Calculated properties

WAl<sub>2</sub>O<sub>6</sub> [Pbcn]
functional: r2SCAN
formation energy per atom: -2.86 eV atom⁻¹

Li<sub>3</sub>Be<sub>2</sub>PO<sub>4</sub>F<sub>4</sub> [R3]
functional: r2SCAN
V/N: 10.1 Å³ per atom

KWO<sub>6</sub>N [P2<sub>1</sub>], nonmagnetic calculation
functional: r2SCAN+rVV10
formation energy per atom: -1.59 eV atom⁻¹

PtHf<sub>3</sub>C<sub>2</sub> [C2/m]
functional: r2SCAN
energy relative to competing phases: 80 meV atom⁻¹
total density of states (TDOS) at E<sub>F</sub>: 0.31 per eV per atom

CrNb12O12 [Im-3m]
functional: r2SCAN
formation energy per atom: -1.99 eV atom⁻¹

scandium oxide (Sc<sub>2</sub>O<sub>3</sub>) [R-3c]
functional: HSE06
calculated direct gap E<sub>g</sub>^dir: 6.18 eV
measured: Sc2O3 (Ia-3): band gap = 5.7 eV

ZrBi<sub>2</sub>O<sub>6</sub> [P312]
functional: r2SCAN
shear modulus: 55 GPa
Young's modulus: 146 GPa

Ta<sub>3</sub>Zr<sub>3</sub>Si<sub>2</sub>B [P-62m]
functional: r2SCAN
total magnetic moment per atom: 0.00 μB per atom